DFT results

LDA gives Sr₂NbTiO₆ [P4/mmm, no. 123] a volume of 12.1 Å^3/atom.

PBE gives ScNbO4 [P-4m2] (at 10 GPa) a cell length a of 3.467 Å, a unit cell dimension c of 5.103 Å, a D_calc of 5.464 g/cm3, an average distance from each atom to its closest neighbor of 2.002 Å, a shortest Sc–neighbor distance in the first coordination shell of 2.035 Å and a first-shell Sc bond distance (max.) of 2.035 Å.

Experimentally, Sn3N4 (γ, spinel, Fd-3m) has a density of 7.42 g/cm³. PBEsol predicts that β-Sn3N4 [P63/m] has a D_calc of 5.934 g/cm3, an average distance from each atom to its closest neighbor of 2.026 Å, a cell length a of 8.814 Å, a unit cell dimension c of 3.429 Å and a ⟨d⟩ from the Sn site to its 4 NNs of 2.036 Å.

PBE predicts that ordered Ge₀.₇₅Si₀.₂₅O₂ [P2, no. 3] (+1.5% uniaxial strain along [100]) has a first-shell Si bond distance (max.) of 1.866 Å and a mean transverse strain ε_trans of -0.371 %.